DFT results

CsAg3Cl4 in Cmmm by r2SCAN+rVV10 -> formation energy per atom -1.0 eV/atom
BaCa4 in Immm by DFT-r2SCAN -> formation energy per atom 0.0 eV/atom